DFT results

ordered Mg₀.₅Hg₀.₅PbAs₁.₅P₀.₅ (P1, triclinic) by HSE06 → calculated band gap Eg 0.0 eV
Ca3MgO (Pm-3m) by SevenNet-l3i5 (machine-learned potential) → polycrystalline longitudinal sound velocity 5.254 km s⁻¹, transverse acoustic velocity vT in polycrystalline form 3.104 km s⁻¹, ΘD (elastic) 348.1 K
Cu₂TlBSe₄ (I-4, tetragonal) by PET-OMAD-S (machine-learned potential) → atomic volume 21 Å³/atom
InGa₂P₃ (Cmc2₁, orthorhombic) by revM06 → calculated band gap Eg 3.4 eV
Ga4Cd (C2/m) by r²SCAN (remark: doubtful: it relaxed to a cell whose proportions differ from the given one's by over 8%) → atomic volume 20 Å³/atom
NbSn2 (I4/mcm) by vdW-DF2 → D(E) averaged from about 0.2 eV below to about 0.2 eV above EF 0.748 states/eV per atom
RuCuIr2 (Fm-3m) by r²SCAN (remark: doubtful: two programs disagree under PBEsol) → net magnetization 0.8 μB per atom
CaZnGe₂ (R-3m, rhombohedral) by LDA (remark: doubtful) → mean Fermi speed 5.100 10⁵ m/s
AgCuAl₆ (P4/mmm, tetragonal) by PBEsol → intrinsic resistivity at 300 K 7 μΩ·cm
graphite (carbon) (P6₃/mmc, hexagonal), +1% uniaxial strain along [1-100] by r²SCAN+rVV10 → average transverse strain -0.034 %
ScHf2Cu3 (P4/mmm) by AM05 → atomic volume 16 Å³/atom
TiNbSi₃C₅ (P3m1, trigonal) by SevenNet-0 (machine-learned potential) → atomic volume 12 Å³/atom
In₄AlNSb₄ (R3m, rhombohedral) by r²SCAN → mass density 5.433 g/cm³, average nearest-neighbor distance 2.612 Å, lattice parameter a 4.387 Å, unit-cell edge length c 54.30 Å, average distance from the N site to its 4 nearest neighbors 2.455 Å
CaLaAu₄ (Imm2, orthorhombic) by optB88-vdW → D(E) averaged from about 0.2 eV below to about 0.2 eV above EF 0.570 states/eV per atom
MgLaPdAg (R3m, rhombohedral) by SevenNet-0 (machine-learned potential) → ΔHf -0.5 eV atom⁻¹
Ga₅N₄As (R3m, rhombohedral) by PET-MAD-S 1.6 (machine-learned potential) → lowest q = 0 optical phonon frequency ν_opt (minus sign if imaginary) 60.41 cm⁻¹
AlClBrI (P2₁/m, monoclinic) by PET-MAD-S 1.6+D3(BJ) (machine-learned potential) → lowest q = 0 optical phonon frequency ν_opt (minus sign if imaginary) 24.12 cm⁻¹
CaSF (C2/m, monoclinic) by PET-MAD-S 1.6 (machine-learned potential) → incompressibility 64 GPa
Au₃Zn₂ (I4/mmm, tetragonal) by PBEsol → atomic volume 16 Å³/atom
MgZn2WO6 (R3) by QSGW → calculated minimum direct energy gap 5.687 eV
Cu₅InP (P4/mmm, tetragonal) by r²SCAN → phonon-limited basal-plane resistivity at 300 K 9.537 μΩ·cm, e-ph resistivity at 300 K (I ∥ c) 11.58 μΩ·cm, electron-phonon coupling parameter 0.311, average distance an electron travels between collisions at 300 K 12.67 nm
PdNiSn₄ (P4/mmm, tetragonal), at 2 GPa by HSE06 → calculated band gap Eg 0.0 eV
Y₂ZnAl₃ (P6₃/mmc, hexagonal) by PBEsol → elastic constant C33 124.7 GPa, elastic constant C44 53.36 GPa, Hill-averaged Poisson ratio 0.220, polycrystalline longitudinal sound velocity 5.761 km s⁻¹, transverse acoustic velocity vT in polycrystalline form 3.450 km s⁻¹, ΘD (elastic) 422.7 K
ordered In₀.₅GaAl₀.₅NAs (Pm, monoclinic) by PET-OMat-S (machine-learned potential) → atomic volume 18 Å³/atom
Ta3MoAsP3 (Amm2) by PBEsol+DMFT → max. long-lived d moment (PM state) 0.096 μ_B, instantaneous d-shell moment (maximum over sites) 1.744 μ_B, quasiparticle mass renormalisation 1.039
cubic dicalcium germanide by HSE06 → calculated minimum direct energy gap 1.081 eV
La₂Rh₄CoNiB₂ (I4/mmm, tetragonal) by SevenNet-l3i5 (machine-learned potential) → G_VRH 33.33 GPa, aggregate Young's modulus Y (VRH) 93.05 GPa, elastic constant C11 180.0 GPa, elastic constant C12 142.5 GPa, elastic constant C13 115.0 GPa, elastic constant C33 240.5 GPa
Sc₂HfIr₂ (P-3m1, trigonal) by HSE06 → D(E) averaged from about 0.2 eV below to about 0.2 eV above EF 0.493 states/eV per atom, G_VRH 56.00 GPa, aggregate Young's modulus Y (VRH) 148.7 GPa, elastic constant C11 226.5 GPa, elastic constant C12 111.9 GPa, elastic constant C13 113.5 GPa
Ta₂FeCoNi₄ (Cmmm, orthorhombic) by HSE06 (remark: doubtful: the cell isn't fully relaxed) → atomic volume 13 Å³/atom
ordered CaS₀.₂₅Se₀.₇₅ (Cmmm, orthorhombic), -3.6% biaxial strain in the (001) plane, other dimensions held by r²SCAN (remark: without LO-TO splitting) → highest optical phonon frequency at Γ 289 cm⁻¹
ordered TlSi₀.₂₅Ge₀.₇₅P (Cm, monoclinic) by PET-MAD-S 1.6 (machine-learned potential) → ΔHf 0.1 eV atom⁻¹
TlPbBr₃ (R3c, rhombohedral) by PBEsol → atomic volume 37 Å³/atom